compound, functional, remark, distance to the nearest W atom (at its lowest site) [Å], height above the clean surface's outermost atom (at its lowest site) [Å], Bader charge (at its lowest site) [e], magnitude of its Hirshfeld spin moment (at its lowest site) [μB]
single Mn adatom on a clean WC(0001) slab terminated by W, r²SCAN+rVV10, functionals disagree on its spin, 2.58, 2.08, 0.28, 4.22
single V adatom on the W(110) surface, r²SCAN+rVV10, functionals disagree on its spin, 2.50, 1.91, 0.47, 2.20